Calculated properties

Crystal	Symmetry	System	Method	Remark	Result
4H-SiC	-	Cl-Be pair (ClC–BeSi), on the hexagonal site of C and the quasi-cubic site of Si, net spin 0 μB at charge +1 and 1 μB at charge 0, in a metastable form at charge +1	HSE	depends on the cell's size; such barriers missed their lab check, and real ones can be far lower	Marcus capture barrier (electron capture at charge +1) 0.00 eV; Marcus capture barrier (hole capture at charge 0) 1.78 eV
β-Si<sub>3</sub>N<sub>4</sub>(0001) slab terminated by 6.0 NH<sub>2</sub> and 6.0 NH per square nanometer of surface	-	N atom (in Cl5H5HfN3Si2; bonded to 2 H and Hf; accepting an H bond from N) of the adsorbed product of the step Hf-N-H* + Si2Cl6 → Hf-N-Si(SiCl3)Cl2* + HCl (earlier: HfCl4 binds at N-H and loses Cl as HCl, then NH3 replaces the grafted group's Cl with NH2, releasing HCl (three times); SiCl3 = trichlorosilyl), coverage 0.67 per nm²	r2SCAN ΔSCF on r2SCAN+rVV10 geometries	not checked against measurements; the product may have lower forms	core-level N 1s binding-energy shift (relative to N bonded to 3 H in gaseous NH3) -4.26 eV; initial-state part of the N 1s shift (relative to N bonded to 3 H in gaseous NH3) -1.53 eV; final-state (screening) part of the N 1s shift (relative to N bonded to 3 H in gaseous NH3) -2.73 eV
alpha-quartz GeO2	P3121	Si on Ge's site, charge 0, C2 symmetry, local vibrational mode: the 2nd highest of 10	RPBE at r2SCAN's lattice	its lab check passed, but had no case like this; may lie within the host's longitudinal optical band	harmonic wavenumber 966 cm-1
otherwise clean GaAs(110)	-	reaction H* + H* → H2(g) (recombinative desorption) at two top atoms that face each other across a trough (Ga-H and As-H), 1.35 nm² cell	rev-vdW-DF2//r2SCAN+rVV10	not checked against measurements	reaction energy (to the separated products) -0.32 eV; reaction energy (to the adsorbed products, before desorption) -0.38 eV; desorption energy of the gaseous product 0.06 eV
MoSi<sub>2</sub>	I4/mmm	vacancy-mediated migration of Mn, on Mo's site, paired with a vacancy of Mo	r²SCAN	this method missed its lab check; may not be converged with the cell's size; an upper bound; a lower path may be missing	activation energy of diffusion at a fixed vacancy concentration 6.17 eV
PF<sub>3</sub>* on Al/Rh-terminated RhAl(110) precovered with 11.9 Al*/nm²	-	1.01 nm² cell	r2SCAN+rVV10//rev-vdW-DF2	the same calculation in rev-vdW-DF2 missed its lab check on clean surfaces	adsorption energy (negative if bound) -0.57 eV; change in adsorption energy from the clean surface (positive if weaker) 1.57 eV
a-In–Ga–Zn–O with cation ratio In:Ga:Zn = 1:3:6	-	O atom (bonded to 1 In, 1 Ga and 2 Zn; 3.11 Å from the defect) at an O vacancy (charge 0; the missing O was bonded to 3 In and 1 Zn; nearest metals In at 2.0 Å, Zn at 2.4 Å, In at 2.5 Å, In at 2.5 Å and In at 3.0 Å)	LAK on r2SCAN geometries	such values missed their lab check; a learned potential made the glass; it may ionize in a larger cell	quadrupole coupling C_Q of ¹⁷O -1.95 MHz
bridged organosilica glass (SiCOH) with 25% CH<sub>2</sub> and 75% O bridges (simulated as Si<sub>32</sub>C<sub>16</sub>O<sub>48</sub>H<sub>32</sub>)	-	reaction Si-C + CH3OH → Si-OCH3 + H-C of one molecule with one Si-C bond, at one 1.85 Å bond picked as typical, with the attacked Si bonded to 2 O and 2 C, and the leaving C to 2 H and 2 Si at angles of 109°, 109° and 110° to the bond	r2SCAN on r2SCAN+rVV10 geometries	not checked against measurements; the glass is a bond-switching model	energy of the molecule beside the bond before it reacts (relative to the free gas and the empty glass) 0.17 eV
α-cristobalite SiO2(101) with 4.9 single silanols per nm²	-	reaction O-Ta(NMe2)2(OH)2* + H2O → O-Ta(NMe2)(OH)3* + HNMe2 (co-reactant's ligand exchange; following O-H* + Ta(NMe2)5 → O-Ta(NMe2)4* + HNMe2 and then O-Ta(NMe2)4* + H2O → O-Ta(NMe2)3(OH)* + HNMe2 and then O-Ta(NMe2)3(OH)* + H2O → O-Ta(NMe2)2(OH)2* + HNMe2; the grafted Ta is bonded to one O and one OH of the surface), 1.63 nm² cell	transition-state theory on HSE06-D3(BJ)//r2SCAN+rVV10	r2SCAN+rVV10 missed its lab check on barriers; the products lie above the transition state	log10 of the rate of crossing the barrier in s⁻¹ (from the gas at 1 Torr, per free site, 200 °C) 4.8; log10 of the rate of crossing the barrier in s⁻¹ (from the gas at 1 Torr, per free site, 300 °C) 4.3; log10 of the rate of crossing the barrier in s⁻¹ (from the gas at 1 Torr, per free site, 400 °C) 3.9; log10 of the rate constant of crossing the barrier in s⁻¹ (from the adsorbed state, 100 °C) 7.6; log10 of the rate constant of crossing the barrier in s⁻¹ (from the adsorbed state, 200 °C) 8.6; log10 of the rate constant of crossing the barrier in s⁻¹ (from the adsorbed state, 300 °C) 9.2
a-Ga-Zn-O (cation ratio Ga:Zn = 2:1)	-	Zn atom (with a share of the trapped electrons; neighbours O at 1.98, 2.05 and 2.15 Å; nearest metal Zn at 2.45 Å; 4.13 Å from the defect) at interstitial H (charge -1; as a hydroxyl; nearest metals Zn at 2.3 Å, Ga at 2.4 Å, Ga at 2.5 Å, Zn at 2.6 Å and Ga at 3.3 Å)	r²SCAN	not checked against measurements; a learned potential made the glass; it may ionize in a larger cell; metals trap two of the electrons; without the cell's charged background, about 0.2 eV higher per unit of positive charge; with the core hole its sign may differ	initial-state Zn 1s binding-energy shift (relative to its element's mean in the defect-free film) 0.40 eV; initial-state Zn 1s binding-energy shift (relative to the same atom without the defect) -0.31 eV
W5 cluster adsorbed on clean NiAl(110)	-	lowest form found, unreacted with the surface	r2SCAN+rVV10	this method missed its lab check; rests on an intact structure that is metastable against reacting with the surface	binding energy per atom against isolated adatoms (positive if bound) 1.76 eV; energy to detach one atom as an isolated adatom 1.70 eV; energy per atom relative to the bulk metal 2.38 eV; binding energy per atom against free atoms (positive if bound) 5.97 eV; energy to split into adsorbed clusters of 3 and 2 atoms 2.81 eV
clean m-HfO<sub>2</sub>(001)	-	C atom (bonded to 3 H and Al, and to Hf of the surface) of intact adsorbed AlMe3, coverage 0.95 per nm²	HSE06 ΔSCF on r2SCAN+rVV10 geometries	its lab check passed, but had no case like this; the surface is metastable, as it has a lower form; at best metastable, as a reacted form is lower	core-level C 1s binding energy (from the vacuum level of the adsorbate-free surface, calibrated to one measured line) 289.24 eV
Cl transfer to the surface (SiH<sub>2</sub>Cl<sub>2</sub>* → SiH<sub>2</sub>Cl* + Cl*) on the Si-terminated (112) slab of tetragonal WSi<sub>2</sub> with a preadsorbed W layer of 18.5 atoms nm⁻²	-	1.24 nm² cell	harmonic transition-state theory on r2SCAN+rVV10//rev-vdW-DF2	the same calculation in rev-vdW-DF2 missed its lab check on clean surfaces' barriers; the surface itself rearranges; an adsorbed state may be short-lived; it may split as it lands; the layer is metastable; only an estimate, as no saddle converged; further bonds break past the saddle	log10 of the forward rate constant in s⁻¹ (200 °C) 12.9; log10 of the forward rate constant in s⁻¹ (300 °C) 12.9; log10 of the forward rate constant in s⁻¹ (400 °C) 12.8
single Al adatom at a B-type step on Al(111) with Cu in every other edge site	-	-	transition-state theory on PBEsol with r2SCAN+rVV10's prefactor	the same calculation in r2SCAN+rVV10 missed its lab check on barriers; the added element's arrangement is assumed	rate per path of hopping along the step's foot (25 °C) 47000 s⁻¹; rate per path of hopping along the step's foot (100 °C) 1.8e+06 s⁻¹; rate per path of hopping along the step's foot (250 °C) 1.2e+08 s⁻¹; rate per path of hopping along the step's foot (400 °C) 1.2e+09 s⁻¹
bare Cu(111) surface	-	Cl atom (bonded to Al, and to Cu of the surface; one of 2 alike) of intact adsorbed AlMeCl2, coverage 1.14 per nm²	PBEsol ΔSCF on r2SCAN+rVV10 geometries	not checked against measurements	core-level Cl 2p3/2 binding-energy shift (relative to Cl bonded to Al in gaseous AlMeCl2, after adding the adsorbate-free surface's work function) -2.40 eV
Ge–Ge scission by HF in aqueous media (germanium modeled as the Ge(GeH<sub>3</sub>)(OH)<sub>2</sub>–GeH<sub>3</sub> cluster)	-	4 further explicit waters, etchant at 1 mol/L, associative path	ωB97M-V/C-PCM//B3LYP-D4	this method missed its lab check; in ωB97M-V/SMD it lies below a neighboring minimum, so is no barrier from that side	Gibbs energy of the first transition state relative to the separated reactants (Ge-F forms and 2 H transfers, 25 °C) 53.1 kJ/mol; Gibbs energy of the third transition state relative to the separated reactants (H transfer, 25 °C) 128.3 kJ/mol